Calculated properties

1. the reaction NH3* + F* → NH2* + HF* on Si-terminated ZrSi2(021) (axes c < a < b): harmonic transition-state theory on optB88-vdW//rev-vdW-DF2 (remark: the same calculation in rev-vdW-DF2 missed its lab check on barriers) log10 of the forward rate constant in s⁻¹ at 200 °C, per site at unit coverages 2.0, log10 of the forward rate constant in s⁻¹ at 300 °C, per site at unit coverages 3.8, log10 of the forward rate constant in s⁻¹ at 400 °C, per site at unit coverages 5.1, log10 of the reverse rate constant in s⁻¹ at 300 °C, per site at unit coverages 7.9
2. F/Mo(110) at a coverage of 7.2 atoms/nm², recoil ejection of F from the surface, primary knock-on atom F in the topmost position, 3 F–Mo bonds to the slab, directed along the normal toward vacuum, 0.84 nm² cell, 0 K: r²SCAN mean F–Mo anchoring bond length, pre-kick 2.27 angstrom, q(F) of the kicked atom (Bader partitioning, before recoil) -0.72 e, mean Bader charge on the bonded Mo neighbors before the kick 0.30 e
3. TaB2 in P6/mmm, Re diffusing by the vacancy mechanism, substitutional on the Ta site, paired with V_Ta: optB86b-vdW on r2SCAN geometries (remark: the same calculation in r2SCAN missed its lab check) diffusion activation energy at constant vacancy concentration 4.82 eV
4. SiF3 adsorbed on Ir(100): rev-vdW-DF2 (remark: this method missed its lab check) E_form (ref. HF(g), SiH4(g), H2(g)) -5.21 eV
5. monoclinic HfO2 in P21/c, Sn–C defect pair (Sn_Hf–C_O), 4-coordinate O site, mean O–Hf bond length 2.20 Å, spin-only moments 2 μB (charge 0) and 1 μB (charge -1), charge 0 in a higher-lying local minimum: HISS (remark: one charge is never the lowest (negative U); the host also self-traps holes; such values missed their lab check) luminescence band width at 0 K for capture of a hole by the defect with charge -1 0.51 eV
6. wurtzite GaN in P63mc, Li on Ga's site next to O on N's site, net spin 2 μB at charge +1 and 1 μB at charge 0: r²SCAN (remark: one charge would lose its carrier to a band; from an extrapolated curve; such values missed their lab check) ΔE_rel at q = +1, initial geometry q = 0 0.22 eV, Huang–Rhys factor in charge state +1, starting from the geometry of charge state 0 4.7
7. sapphire (Al2O3), Y–C defect pair (Y_Al–C_O), charge 0, spin 1, about C1 symmetry, nucleus: Al with 5 O at 1.85 to 2.03 Å and 1 C at 1.93 Å, 1.93 Å from the atom with the most spin: HSE quadrupole coupling constant CQ(²⁷Al) -11.9 MHz, η 0.35, spin density integrated over the atom's Voronoi cell 0.011 electrons, s contribution to the site's PAW-sphere spin magnetisation -0.005 electrons, Np↑ − Np↓ in the atom's PAW sphere -0.004 electrons, Nd↑ − Nd↓ in the atom's PAW sphere 0.006 electrons
8. Cu in Fm-3m, ordered substitutional alloy with Pt occupying 1/16 of the Cu sites, neutral Cu15Pt cell of space group Im-3m, uniaxial tension along [110], other stress components relaxed: r²SCAN true stress σ at a tensile strain of 10% 4.81 GPa
9. HF* → F* + H* on Si-terminated tetragonal MoSi2(112) with 16.9 F/nm² precoverage, periodic surface cell of 1.24 square nanometres: harmonic transition-state theory on optB88-vdW//rev-vdW-DF2 (remark: the same calculation in rev-vdW-DF2 missed its lab check on clean surfaces' barriers; the surface itself rearranges; the layer has a lower arrangement that the search missed; the barrier may be too high, as the path starts above the reactants' lowest state; the layer rearranges into a higher form than its reference, and a lower one may exist; may include a further rebuilding of the surface) log10 of the forward rate constant in s⁻¹ at 200 °C 0.1, log10 of the forward rate constant in s⁻¹ at 300 °C 2.0, log10 of the forward rate constant in s⁻¹ at 400 °C 3.4
10. 4H-SiC in P63mc, O on C's site next to interstitial F, 4H polytype, charge 0, Cs symmetry, local vibrational mode: the only one, an asymmetric Si-O-Si stretch: r²SCAN (remark: may depend on the cell's size and k-points) fraction of the mode's kinetic energy localized on the defect's O atom 0.74, squared amplitude of the normalised mass-weighted eigenvector on a Si atom 1.63 Å from the defect O, larger of 2 such values 0.09, lesser of the fractional contributions to the mode kinetic energy from the 2 Si neighbours 1.63 Å away from the O of the defect 0.09, angle between the c axis and the displacement of the defect O atom 90 degrees
11. EtOH adsorbed on bare tetragonal SrTiO3(001), SrO-ended, coverage 0.83 per nm², reacted: split into C2H5O (on Sr) and H (on O), 1 O-H bond opened: ωB97M-V//r2SCAN+rVV10 (remark: not checked against measurements; the real surface's reconstruction is left out) energy of reactive adsorption from the gas phase, negative for exothermic adsorption -1.60 eV
12. α-cristobalite SiO2(101) with single silanols (one OH per surface Si) at 4.9 per nm², reaction O-Ta(NMe2)4* + O → O-Ta(NMe2)3(NMeCH2)* + OH (hydrogen abstraction by a radical; following O-H* + Ta(NMe2)5 → O-Ta(NMe2)4* + HNMe2; the grafted Ta is bonded to one O of the surface), 1.63 nm² simulation cell: r2SCAN+rVV10 (remark: other bonds change too) ZPE(separated products) − ZPE(separated reactants) -0.12 eV
13. A-La2O3, Sn-on-La substitution, overall spin moment 0 μB when the defect charge is +1, 1 μB when it is 0, metastable arrangement when it is +1: HSE (remark: one charge is never the lowest (negative U); such values missed their lab check) ΔE_rel at q = +1, initial geometry q = 0 1.31 eV, Huang–Rhys factor in charge state +1, starting from the geometry of charge state 0 45, ħΩ (charge +1, +1/0 configuration coordinate) 25 meV, ΔE_rel at q = 0, initial geometry q = +1 1.47 eV, Huang–Rhys factor in charge state 0, starting from the geometry of charge state +1 48, ħΩ (charge 0, +1/0 configuration coordinate) 27 meV
14. CuAl2 in I4/mcm, unsupported (100) film with a thickness of 0.8 nm, made, atomic layers: 8, termination: Al on both faces, as-cut spacing to next Al layer: 1.09 Å, adsorbate: ordered H on top face, coverage: 3.5 atoms/nm²: r²SCAN (remark: not checked against measurements) hydrogen adsorption energy ΔE_ads per adatom (referenced to ½ H2, negative if favorable, without zero-point correction) -0.07 eV
15. hydroxyl-covered β-Ga2O3(010) slab with 5.8 terminal and 5.8 bridging OH per nm² of surface, C atom (in C9H17N2Zr; bonded to 3 H and N; one of 4 alike) of the adsorbed product of the step O-H* + ZrCp(NMe2)3 → O-Zr(C5H5)(NMe2)2* + HNMe2, at a coverage of 0.73/nm²: r2SCAN+rVV10 (remark: the product may have lower forms) smallest bond length d(C–H) 1.09 angstrom, longest C–H bond length 1.11 angstrom, d_C-N 1.45 angstrom, vertical position with respect to the top non-H surface atom prior to adsorption 1.7 angstrom
16. substitutional La on an Al site near the amorphous Al2O3/amorphous InGa3Zn2O8 interface, a-InGa3Zn2O8 side, 0.4 Å from interface 1, site with 5 O nearest neighbors: HSE (remark: one site in one model; includes a wider rearrangement of the stack; involves a charge at which the stack's own anions bond to each other; not converged with the cell's size) effective correlation energy U (negative for negative-U behavior), charge state +1 -1.80 eV
17. gaseous InH2(NEt2), name: (diethylamido)dihydridoindium: binary-encounter-Bethe (BEB) theory on G0W0 levels//ωB97X-D3(BJ) (remark: not checked against measurements) total electron-impact ionization cross section at 70 eV 19.8 Å², total electron-impact ionization cross section at 100 eV 19.3 Å², total electron-impact ionization cross section at 200 eV 15.4 Å², total electron-impact ionization cross section at 500 eV 9.14 Å², total electron-impact ionization cross section at 1000 eV 5.58 Å²
18. Si–N bond cleavage in Si(NH2)3-N(SiH3)2 (a silicon nitride cluster model) by HF2⁻ with NH4⁺ in aqueous solution, 1 M pre-complexed etchant, +3 explicit H2O, associative route: ωB97M-V/SMD//B3LYP-D4 (remark: this method missed its lab check) electronic energy of TS2 (H transfer) relative to the separated reactants -73.8 kJ/mol
19. amorphous InGaZnO4 with 6.9 OH per nm², band of the Si-H stretch of SiH2 bonded to N and O (the lower in wavenumber of 2 such; one mode per cell) at the reacting site before the step O-H* + O-SiH2(NEt2)* → (O)2SiH2* + HNEt2 (earlier: SiH2(NEt2)2 binds at O-H and loses NEt2 as HNEt2), 1.2 nm² cell: rev-vdW-DF2 (remark: one small patch, and a learned potential made the glass) mean length of the bonds involved in the stretch 1.507 angstrom
20. zircon-type HfSiO4, vacancy–Si defect pair (V_O–Si_Hf), defect charge of -2: r²SCAN net Bader charge of one oxygen atom located 3.3 Å from the centre of the defect -1.49 e, average Bader charge of 2 O atoms 3.5 Å from the defect center -1.48 e, net Bader charge of one oxygen atom located 3.6 Å from the centre of the defect -1.46 e, net Bader charge of one oxygen atom located 3.7 Å from the centre of the defect -1.48 e, net Bader charge of one hafnium atom located 3.7 Å from the centre of the defect 2.72 e
21. adsorbed H atom on Si-precovered Ru(10-15), Si precoverage 5.9 × 10¹⁴ cm⁻², periodic surface cell of 1.35 square nanometres: optB88-vdW//rev-vdW-DF2 (remark: the same calculation in rev-vdW-DF2 missed its lab check on clean surfaces) formation energy w.r.t. H2 gas -0.55 eV, change in adsorption energy relative to the clean surface (positive = weaker binding) 0.06 eV
22. amorphous In-Ga-Zn oxide (In:Ga:Zn = 1:1:4), Zn atom (bonded to 4 O; 3.63 Å from the defect) at interstitial H (charge -1; as a hydroxyl; nearest metals Zn at 2.5 Å, Zn at 2.5 Å, Zn at 2.5 Å, Zn at 2.8 Å and Ga at 3.2 Å): HSE06 on r2SCAN geometries (remark: such values missed their lab check; a learned potential made the glass; it may ionize in a larger cell; metals trap two of the electrons, and in HSE06 such forms are almost never as stable as charge +1; the sign means little, as η is near 1) ⁶⁷Zn NMR quadrupolar coupling parameter C_Q 13.9 MHz
23. fluorinated bixbyite Y2O3(111) at 9.3 F/nm², etch step *YF3 + *O + HF(g) + HF(g) → *YF3-F + *O-H + HF(g) (HF splitting its H-F bond over YF3 and O, with a second HF as the proton's relay), lateral cell size: 1.94 nm²: rev-vdW-DF2//r2SCAN+rVV10 (remark: not checked against measurements; a better way to the gas may need less; the surface has many forms, and lower ones may exist) E_des of the gaseous product 1.04 eV
24. amorphous Ga-Zn oxide (Ga:Zn = 5:1), Zn atom (bonded to 4 O; 2.75 Å from the defect) at interstitial H (charge -1; as a hydroxyl; nearest metals Ga at 2.4 Å, Ga at 2.5 Å, Zn at 2.8 Å, Ga at 2.9 Å and Ga at 3.0 Å): LAK on r2SCAN geometries (remark: such values missed their lab check; a learned potential made the glass; metals trap two of the electrons; includes a lasting rearrangement of the glass; the sign means little, as η is near 1) ⁶⁷Zn NMR quadrupolar coupling parameter C_Q -14.4 MHz
25. gaseous SnF(hmds), name: (bis(trimethylsilyl)amido)fluorotin: binary-encounter-Bethe (BEB) theory on G0W0 levels//ωB97X-D3(BJ) (remark: not checked against measurements) total electron-impact ionization cross section at 10 eV 0.207 Å², total electron-impact ionization cross section at 12 eV 1.29 Å², total electron-impact ionization cross section at 15 eV 4.71 Å², total electron-impact ionization cross section at 20 eV 12.6 Å², total electron-impact ionization cross section at 30 eV 23.4 Å², total electron-impact ionization cross section at 50 eV 31.7 Å²
26. reaction (Cp)* → CHCHCHCHCH* on Al/Ru-terminated RuAl(110): RPBE//rev-vdW-DF2 (remark: not checked against measurements) reaction energy relative to isolated adsorbed species, without coadsorbate interactions 0.42 eV
27. amorphous gallium-zinc oxide (1:5 Ga:Zn), O atom (bonded to 1 Ga and 2 Zn; 3.69 Å from the defect) at interstitial H (charge +1; as a hydroxyl; nearest metals Zn at 2.4 Å, Zn at 2.5 Å, Zn at 2.6 Å, Zn at 2.6 Å and Ga at 2.8 Å): r²SCAN (remark: not checked against measurements; a learned potential made the glass; without the cell's charged background, about 0.2 eV higher per unit of positive charge; with the core hole its sign may differ) O 1s binding energy shift without final-state effects, relative to the O average in the defect-free film -0.15 eV, defect-induced initial-state shift in the O 1s binding energy of the same atom 0.09 eV
28. AuAl2 in Fm-3m, P bound to the Al vacancy, P coordinated by 4 Au and 6 Al: r2SCAN+rVV10 on rescaled r2SCAN geometries (remark: not checked against measurements; the lowest interstitial has a host atom off its site, which may take a high barrier to reach; in the undisturbed crystal it would dissolve less, bind to vacancies more strongly and perhaps move faster) binding energy Eb between the vacancy and the P interstitial (zero-point vibrations omitted, positive if binding is favourable) 2.37 eV, P–vacancy binding energy (relative to interstitial P, positive for attraction, with r2SCAN ZPE correction) 2.37 eV
29. clean TiN(100) surface, Cl atom (bonded to In, and to Ti of the surface; one of 3 alike) of intact adsorbed InCl3, at a coverage of 0.86/nm²: r2SCAN on r2SCAN+rVV10 geometries (remark: partly dissociated, with a bond stretched by over 18%) Bader charge on Cl in the ground state -0.72 e, net Bader charge of the core-ionized chlorine atom, core-hole charge included -0.04 e, increase in the adsorbate's Bader electron population with the core hole (an overestimate of the charge transfer) 0.36, range (max − min) of Cl 2p3/2 shifts over like atoms in the initial-state approximation 0.06 eV
30. TaSi2 in P6222, vacancy–B defect pair (V_Ta–B_i), in a hole beside the vacant site: RPBE + defect scattering theory (remark: not checked against measurements) orientationally averaged specific residual resistivity (dilute limit) 74.5 μΩ cm per at.%
31. cleavage of the Si-P bond of SiF3-PH2 by water in aqueous solution, with phosphorus-doped silicon represented by this cluster, +3 explicit H2O, pure H2O, associative: DLPNO-CCSD(T)/CBS//B3LYP-D4 plus ωB97M-V/SMD solvation (remark: this method missed its lab check) Gibbs free energy of the product complex relative to the separated reactants at 25 °C -48.3 kJ/mol
32. R3m phase of InGaZnO4 with zirconium impurities occupying 4% of the indium lattice sites (4.9×10²⁰ per cm³), Ga/Zn layer-ordered crystal, periodic neutral dopants, pristine r2SCAN cell, no SOC: LAK on r2SCAN geometries (remark: the same calculation in HSE06 missed its lab check) Fermi level position above the VBM 2.761 eV, shift of the absorption edge to higher energy 0.785 eV, optical effective mass of electrons m*_opt 0.362 m_0, unscreened plasma frequency 1.37 eV